With r2SCAN, we obtain for the complex formed by a phosphorus antisite on the indium site and silicon on the indium site in zincblende InP (charge +1, Cs symmetry, local vibrational mode: the 5th highest of 10 found about its light atoms) (remark: the defect has a further local mode, which wasn't calculated; further local modes may be missing) a share of the mode's kinetic energy (on the defect's P) of 0.45, a share of the mode's kinetic energy (on a P 2.29 Å from the defect's P, the higher in share of 2 such) of 0.23, a share of the mode's kinetic energy (on a P 2.29 Å from the defect's P, the lower in share of 2 such) of 0.23, a share of the mode's kinetic energy (on a P 2.27 Å from the defect's P) of 0.05 and an angle of the motion from a ⟨110⟩ direction (for the defect's P) of 3 degrees. Calculations on a Ga dangling bond (backed by three N) near the interface of SiO2 on the polar faces of GaN (0.7 Å into the GaN from interface 1, the Ga face, (0001), of GaN against SiO2, total charge 0, reaction: Ga• + H2O → Ga-OH + H) with HISS (remark: one path at one site in one model; the released atom ends up bonded, not free; an end point may not be fully relaxed; may include a change elsewhere in the stack; not checked against measurements) yield a forward barrier of 1.87 eV.